Calculations on a Ga atom (neighbours O at 1.82, 1.85, 1.89 and 1.90 Å; nearest metal In at 3.02 Å; 4.72 Å from the defect) at an O vacancy (charge +1; the missing O was bonded to 2 In and 1 Zn; nearest metals In at 2.1 Å, Zn at 2.5 Å, In at 2.5 Å, Ga at 3.1 Å and Ga at 3.6 Å) in InGaZnO4 (amorphous, low density, 4.75 g/cm³) with HSE06 on r²SCAN geometries (remark: a learned potential made the glass; this form is never the stable one in HSE06) yield an integrated s spin density within the atom's PAW sphere of 0.003 electrons, a p component of the local spin magnetization in the PAW sphere of 0.002 electrons and a d component of the site-projected spin magnetisation (PAW sphere) of 0.001 electrons.